DFT results

At the LAK on r2SCAN geometries level, an O atom (bonded to 2 Ga and 1 Zn; 2.18 Å from the defect) at interstitial H (charge +1; as a hydroxyl; nearest metals Zn at 2.3 Å, Ga at 2.4 Å, Zn at 2.8 Å, Ga at 3.0 Å and Ga at 3.1 Å) in amorphous Ga-Zn-O with Ga:Zn = 2:1 (remark: such values missed their lab check; a learned potential made the glass; the sign means little, as η is near 1) shows a ¹⁷O QCC (C_Q) of -4.14 MHz. According to rev-vdW-DF2, the reaction 2 MoBr4(g) + 8/3 (CH3)2NNH2(g) → Mo2N(s) + 8/3 CH3NCH2(g) + 5/6 N2(g) + 8 HBr(g) (remark: this method missed its lab check, putting depositions too far uphill) has a reaction energy without zero-point or thermal corrections of 1.99 eV, a Gibbs free energy of reaction at 200 °C and 1 bar partial pressure of each gas of -3.57 eV, a Gibbs free energy of reaction at 300 °C and 1 bar partial pressure of each gas of -4.49 eV and a Gibbs free energy of reaction at 400 °C and 1 bar partial pressure of each gas of -5.40 eV.